Task: estimate the HSE06+D3 result for monoclinic Al<sub>2</sub>SeSCl<sub>2</sub> (Pm, no. 6).
Answer: theoretical bandgap energy 4.7 eV